## Σ5 (310) symmetric tilt grain boundary about the [001] axis in L12 Al3Sc, with Ti substituting for Sc, solute coverage of 0.95 nm⁻²
r2SCAN results
shortest titanium-aluminum distance: 2.77 Å
shortest titanium-scandium distance: 3.41 Å
Δδn (normal expansion, relative to clean GB): -0.03 Å